Crystal & Space group & Theory & Result \\
\hline
Ge2Ru3SiZr3 & P-62m & r²SCAN & EFG tensor eigenvalue V_zz for Si -1.58 ×10²¹ V/m²; silicon electric field gradient (EFG) asymmetry parameter 0.00 \\
C22H30O6S2 & P-1 & r²SCAN+rVV10 & EFG tensor eigenvalue V_zz for S 2.04 ×10²¹ V/m²; sulfur electric field gradient (EFG) asymmetry parameter 0.74; modulus of the sulfur nuclear quadrupole coupling e²Qq/h 3.42 MHz; highest nuclear quadrupole resonance frequency of sulfur 1.86 MHz \\